According to r²SCAN on r²SCAN+rVV10 geometries, a surface Co atom (bonded to 9 Co, and to Cl of the adsorbate; 0.1 Å above the adsorbate-free surface's top heavy atom; one of 4 alike) beside intact adsorbed WCl5 on bare Co(0001) (coverage 1.19 per nm²) has a Bader charge of Co (ground state) of 0.12 e, a Bader charge of Co (with the core hole, counting its charge) of 0.00 e, a local spin moment of Co (ground state) of 1.84 μB and a local spin moment of Co (with the core hole) of 0.50 μB.